Simulation summary

Task: estimate the HSE06+D3 result for triclinic TiV2S7 in P-1, No. 2.
Answer: formation enthalpy -1.06 eV atom⁻¹

Q: What does r2SCAN+rVV10 give for tetragonal Sn2(PO4)F in P4/nmm, No. 129?
A: The formation enthalpy is -1.88 eV atom⁻¹.

Task: estimate the r2SCAN+rVV10 result for Ti2O3(TeO3) in P21.
Answer: formation enthalpy -2.57 eV atom⁻¹

Task: estimate the r2SCAN+rVV10 result for tetragonal Mn2Au3Sb3 in P4/mmm, No. 123.
Answer: formation enthalpy -0.08 eV atom⁻¹

Q: What does r²SCAN give for monoclinic SrLa3SbSe4 in C2/m, No. 12?
A: The formation enthalpy is -2.08 eV atom⁻¹.

Task: estimate the vdW-DF-cx result for triclinic GeReS3 in P1, No. 1.
Answer: formation enthalpy -0.47 eV atom⁻¹

Q: What does SCAN give for monoclinic BaB2C4 in C2, No. 5?
A: The formation enthalpy is -0.30 eV atom⁻¹.

Q: What does r²SCAN give for orthorhombic Ti4Si in Ibam, No. 72?
A: The formation enthalpy is -0.33 eV atom⁻¹.

Q: What does HSE06 give for monoclinic BaV3NS4 in P21, No. 4?
A: The formation enthalpy is -1.53 eV atom⁻¹.

Task: estimate the r²SCAN result for orthorhombic CoZr2Ta2N6 in Pmmn, No. 59.
Answer: formation enthalpy -1.34 eV atom⁻¹

Q: What does r²SCAN give for monoclinic MnGeSi2N5 in P21/c, No. 14?
A: The formation enthalpy is -0.79 eV atom⁻¹.

Experiment gives FeO(OH) (goethite, Pnma) a formation enthalpy of -558.98 kJ/mol (298 K).
Q: What does r2SCAN+U+rVV10 give for ε-FeO(OH) in Pmn21?
A: The formation enthalpy is -1.49 eV atom⁻¹.